- quartz (SiO2) [No. 154], interstitial platinum (Pt_i), charge -1, spin 1/2, about C1 symmetry, nucleus: O with 2 Si at 1.61 to 1.64 Å, 3.12 Å from the atom with the most spin: r²SCAN on HSE06 geometries (remark: this charge is never the stable one; in a test radical the isotropic part was over 25% off the all-electron value) ¹⁷O isotropic hyperfine coupling constant -38.8 MHz, oxygen-17 anisotropic hyperfine constant b, defined by A∥ = a + 2b -3.02 MHz
- HfZrO4 [No. 7], oxygen divacancy (V_O–V_O), polar orthorhombic phase, Hf and Zr in alternate (001) planes, charge -1, spin 1/2, on the O site with 2 Hf and 2 Zr at a mean 2.19 Å and the O site with 2 Hf and 2 Zr at a mean 2.19 Å, about C1 symmetry, nucleus: O with 2 Hf at 2.04 to 2.13 Å and 1 Zr at 2.16 Å, 3.22 Å from the atom with the most spin: r²SCAN on HSE06 geometries (remark: this charge is never the stable one; in a test radical the isotropic part was over 25% off the all-electron value) ¹⁷O isotropic hyperfine coupling constant -8.79 MHz, oxygen-17 anisotropic hyperfine constant b, defined by A∥ = a + 2b -1.97 MHz